Simulation summary

* gaseous WClBr, name: bromochlorotungsten: ωB97X-D3(BJ) (remark: a ground state's spin is unsure) stockholder (Hirshfeld) charge on W 0.35 e, stockholder (Hirshfeld) charge on Cl -0.18 e, stockholder (Hirshfeld) charge on Br -0.17 e, Hirshfeld spin on W 3.74, Hirshfeld spin on Cl 0.13, Hirshfeld spin on Br 0.13
* transition state for gas-phase addition of H$_2$O to OsO$_4$ to form OsO$_3$(OH)$_2$, S = 0 pathway: ωB97X-D3(BJ) imaginary frequency magnitude 1150 cm⁻¹, Hirshfeld fragment charge (first reactant) 0.02 e
* Cu adatom on Cu(110), ε$_{biax}$ = −3%: transition-state theory on PBEsol with r²SCAN+rVV10's prefactor (remark: not checked against measurements; the prefactor is assumed, and may be tenfold off) jump rate per path along the easiest diffusion direction at 25 °C 1.7e+08 s⁻¹, jump rate per path along the easiest diffusion direction at 100 °C 1.3e+09 s⁻¹, jump rate per path along the easiest diffusion direction at 250 °C 1.3e+10 s⁻¹, jump rate per path along the easiest diffusion direction at 400 °C 4.7e+10 s⁻¹
* reaction CH* → C* + H* on Si-terminated tetragonal MoSi2(112): optB88-vdW//rev-vdW-DF2 (remark: not checked against measurements; the surface itself rearranges) surface reaction energy ΔE, each adsorbate in its own cell 0.90 eV
* CNH$_2$/HfSi(210) (Si termination, lattice parameters b < c < a): rev-vdW-DF2 (remark: this method missed its lab check) E$_{form}$ (ref. CH$_4$(g), NH$_3$(g), H$_2$(g)) 1.18 eV
* an isolated pair of neutral Ru and Rh atoms, lowest electronic state found, the interaction energy over the bare nuclei's repulsion: scalar-relativistic r²SCAN (remark: not checked against measurements) screening function at r = 1.3 Å 0.00177, screening function at r = 1.4 Å 0.00108, screening function at r = 1.5 Å 0.000627, screening function at r = 1.6 Å 0.000325, screening function at r = 1.8 Å -1.79e-05, screening function at r = 2 Å -0.000169
* amorphous In-Ga-Zn oxide (In:Ga:Zn = 10:1:1), In atom (bonded to 5 O; 3.79 Å from the defect) at an O vacancy holding one H (charge -1; as H on metal; the missing O was bonded to 4 In; nearest metals In at 1.7 Å, In at 1.9 Å, In at 2.2 Å, In at 3.1 Å and In at 3.7 Å): r²SCAN (remark: such values missed their lab check, which had only other elements; a learned potential made the glass; it may ionize in a larger cell; metals trap two of the electrons, and in HSE06 such forms are almost never as stable as charge +1) ¹¹⁵In nuclear quadrupole coupling constant (C_Q) 188 MHz, electric field gradient asymmetry parameter 0.60
* Ni(cyclo[C(CHCH3)CHCHCHCH])(EtCp) adsorbed on Al/Ni-terminated NiAl(110): optB88-vdW//rev-vdW-DF2 (remark: the same calculation in rev-vdW-DF2 missed its lab check) energy of formation from Ni(s), CH$_4$(g) and H$_2$(g) 13.99 eV
* the aqueous cleavage of the Ge-O bond of Ge(GeH3)3-OH (a cluster model of germanium) by F⁻, 3 further explicit waters, etchant at 1 mol/L, associative path: ωB97M-V/C-PCM//B3LYP-D4 (remark: this method missed its lab check) Gibbs free energy barrier at 25 °C (largest rise from the reactants or any preceding minimum) 72.2 kJ mol⁻¹, base-10 logarithm of the per-bond Eyring rate in s⁻¹ at 25 °C and an etchant concentration of 1 mol L⁻¹ 0.1
* Ta on the Al site at the 180° domain boundary on the (11$\bar{2}$0) plane in wurtzite AlN, armchair IDB, q = +2, 1 defect per 107 Å² of wall, rigid planar wall motion: r²SCAN on r²SCAN+rVV10 geometries (remark: not checked against measurements) barrier to domain-wall motion in the defect-free reference, same wall area 2.048 eV
* Si(100) 2×1 with both atoms of every dimer bearing one Cl, etch step (*Si)2(*SiCl)SiCl + H(g) → (*Si)2SiHCl + *SiCl• (H• breaking the Si-Si dimer bond), lateral cell area of 1.18 nm²: HSE06-D3(BJ)//r²SCAN+rVV10 with a CCSD(T) cluster correction (remark: not checked against measurements) adsorption energy of the unreacted molecule (negative = exothermic) -0.01 eV, energy change from the separated reactants to the product -1.23 eV
* GaN(10$\bar{1}$0), outermost Ga atoms each bonded to one NH$_2$, outermost N atoms each bonded to one H, reaction NH2* + H2S → SH* + NH3 (surface group's replacement), 0.99 nm² slab cell: r²SCAN+rVV10 (remark: the saddle covers only a later part of the step) d(H–N) at the TS (bond formed) 1.01 Å, d(Ga–S) at the TS (bond formed) 2.52 Å, R(S-H) in the transition-state geometry, bond broken 2.52 Å, R(Ga-N) in the transition-state geometry, bond broken 2.47 Å, lower-bound estimate of the transition structure's imaginary frequency 134 cm⁻¹
* aqueous-phase [Ti(C$_5$H$_7$O$_2$)(OH)$_3$(H$_2$O)], octahedral, singlet, ligand bound by 2 carbonyl O; ligand, in any protonation state: acetylacetonate: B3LYP-D4/C-PCM with 12 explicit outer waters mean bond length from Ti to the ligand's carbonyl O 2.078 Å, average Ti–OH bond length 1.849 Å, average Ti–O$_w$ bond distance 2.232 Å, number of hydrogen bonds donated to outer-sphere water molecules 5, number of hydrogen bonds accepted from outer-sphere water molecules 5
* the gas-phase reaction TeH(OSiMe3) → TeH + OSiMe3: CCSD(T)//PBE0-D3(BJ) (remark: not checked against measurements; spin-orbit coupling is treated only roughly) BDE at 298 K 264.0 kJ mol⁻¹
* amorphous HfO$_2$ at zero adsorbate coverage, reaction Hf* + 4 Hacac(g) → Hf vacancy holding 4 H + Hf(acac)4(g) at a top Hf atom (originally bonded to 5 O), lateral cell area of 1.19 nm²: rev-vdW-DF2//r²SCAN+rVV10 (remark: r2SCAN+rVV10 missed its lab check on which materials etch; one patch of a glass that a learned potential made) ΔE$_{overall}$ per atom removed -3.39 eV
* gaseous HfCp(NMe2)2⁻, singlet, anion of: (cyclopentadienyl)bis(dimethylamido)hafnium: ωB97M-V//ωB97X-D3(BJ) (remark: more diffuse functions might bind the anion more; the ion is at best metastable) electronic energy difference (triplet minus singlet) 0.41 eV